First-principles data

1. reactant complex of the gas-phase ligand exchange PtH2(CH3)Cp + AlH3 → PtH3Cp + AlH2(CH3), multiplicity: singlet: ωB97X-D3(BJ) interatomic distance R(Pt-C) for the bond cleaved during the reaction 2.07 angstrom, Mayer bond order of the Pt–C bond broken in the reaction 0.90, interatomic distance R(Al-H) for the bond cleaved during the reaction 1.60 angstrom, Mayer bond order of the Al–H bond broken in the reaction 0.93, Pt-H bond distance (bond that forms during the reaction) 3.31 angstrom, Mayer bond index of the Pt-H bond that the reaction creates 0.00